First-principles data

[DFT-r2SCAN] Ni3 Rb2 S4 (space group Fmmm), at 300 kelvin: upper cut-off frequency enclosing 50% of the integrated spectral thermal conductivity κ(ω) for 100 nm grains = 69 cm^-1, upper cut-off frequency enclosing 90% of the integrated spectral thermal conductivity κ(ω) for 100 nm grains = 177 cm^-1
[DFT-r2SCAN] Ga1 O4 Sb1 (space group I41md), at 600 kelvin: upper cut-off frequency enclosing 50% of the integrated spectral thermal conductivity κ(ω) for 100 nm grains = 120 cm^-1, upper cut-off frequency enclosing 90% of the integrated spectral thermal conductivity κ(ω) for 100 nm grains = 277 cm^-1
[r2SCAN+U] Cr2 Mo1 O6 Si1 (space group P1), at 600 kelvin: upper cut-off frequency enclosing 50% of the integrated spectral thermal conductivity κ(ω) for 100 nm grains = 108 cm^-1, upper cut-off frequency enclosing 90% of the integrated spectral thermal conductivity κ(ω) for 100 nm grains = 241 cm^-1
[DFT-r2SCAN] LaSiP3 (space group P21/c), at 600 K: upper cut-off frequency enclosing 50% of the integrated spectral thermal conductivity κ(ω) for 100 nm grains = 57 cm^-1, upper cut-off frequency enclosing 90% of the integrated spectral thermal conductivity κ(ω) for 100 nm grains = 165 cm^-1
[DFT-r2SCAN] Ru1 S1 Sb1 (space group P21/c), at 600 kelvin: upper cut-off frequency enclosing 50% of the integrated spectral thermal conductivity κ(ω) for 100 nm grains = 87 cm^-1, upper cut-off frequency enclosing 90% of the integrated spectral thermal conductivity κ(ω) for 100 nm grains = 149 cm^-1
[r2SCAN+rVV10] Ag1 Ba1 S1 Te2 Y1 (space group Cmcm), at 600 kelvin: upper cut-off frequency enclosing 50% of the integrated spectral thermal conductivity κ(ω) for 100 nm grains = 39 cm^-1, upper cut-off frequency enclosing 90% of the integrated spectral thermal conductivity κ(ω) for 100 nm grains = 101 cm^-1
[r2SCAN+U] Cr3 O8 P2 (space group P21/c), at 600 kelvin: upper cut-off frequency enclosing 50% of the integrated spectral thermal conductivity κ(ω) for 100 nm grains = 79 cm^-1, upper cut-off frequency enclosing 90% of the integrated spectral thermal conductivity κ(ω) for 100 nm grains = 233 cm^-1
[DFT-r2SCAN] Be1 Cd3 S4 (space group P-43m), at 600 kelvin: upper cut-off frequency enclosing 50% of the integrated spectral thermal conductivity κ(ω) for 100 nm grains = 50 cm^-1, upper cut-off frequency enclosing 90% of the integrated spectral thermal conductivity κ(ω) for 100 nm grains = 91 cm^-1
[DFT-r2SCAN] As1 O1 Y1 Zn1 (space group R-3m), at 300 kelvin: upper cut-off frequency enclosing 50% of the integrated spectral thermal conductivity κ(ω) for 100 nm grains = 70 cm^-1, upper cut-off frequency enclosing 90% of the integrated spectral thermal conductivity κ(ω) for 100 nm grains = 154 cm^-1
[r2SCAN+rVV10] SrSb (space group P-62m), at 300 K: upper cut-off frequency enclosing 50% of the integrated spectral thermal conductivity κ(ω) for 100 nm grains = 51 cm^-1, upper cut-off frequency enclosing 90% of the integrated spectral thermal conductivity κ(ω) for 100 nm grains = 110 cm^-1
[DFT-r2SCAN] O3 Sc1 Sm1 (space group Pnma), at 300 kelvin: upper cut-off frequency enclosing 50% of the integrated spectral thermal conductivity κ(ω) for 100 nm grains = 70 cm^-1, upper cut-off frequency enclosing 90% of the integrated spectral thermal conductivity κ(ω) for 100 nm grains = 302 cm^-1
[r2SCAN+rVV10] P2 Se6 Sr2 (space group P21/c), at 600 kelvin: upper cut-off frequency enclosing 50% of the integrated spectral thermal conductivity κ(ω) for 100 nm grains = 32 cm^-1, upper cut-off frequency enclosing 90% of the integrated spectral thermal conductivity κ(ω) for 100 nm grains = 88 cm^-1